Computed values

Within r²SCAN, ordered Hf0.875Zr0.125O2 (P1) is found to have a main component Vzz of the EFG tensor at Zr of 4.39 ×10²¹ V/m², a Zr-site field-gradient asymmetry parameter of 0.97, a Zr quadrupolar coupling constant CQ (absolute value) of 18.7 MHz and a highest NQR transition frequency for Zr of 4.96 MHz. Within r²SCAN, In4P6N12S (Cm) is found to have a main component Vzz of the EFG tensor at S of -14.2 ×10²¹ V/m², a S-site field-gradient asymmetry parameter of 0.94, a S quadrupolar coupling constant CQ (absolute value) of 23.8 MHz and a highest NQR transition frequency for S of 13.5 MHz. Within r²SCAN, Cr2Pt5Al (Pbam) is found to have a main component Vzz of the EFG tensor at Cr of 0.40 ×10²¹ V/m², a Cr-site field-gradient asymmetry parameter of 0.04, a Cr quadrupolar coupling constant CQ (absolute value) of 1.46 MHz, a highest NQR transition frequency for Cr of 0.728 MHz, a main component Vzz of the EFG tensor at Al of 1.38 ×10²¹ V/m² and an Al-site field-gradient asymmetry parameter of 0.10. CaIrZn (C2/m) was studied in r²SCAN, where its main component Vzz of the EFG tensor at Ca equals -2.58 ×10²¹ V/m², its Ca-site field-gradient asymmetry parameter equals 0.69, its Ca quadrupolar coupling constant CQ (absolute value) equals 2.55 MHz, its highest NQR transition frequency for Ca equals 0.518 MHz, its main component Vzz of the EFG tensor at Zn equals 6.92 ×10²¹ V/m² and its Zn-site field-gradient asymmetry parameter equals 0.33.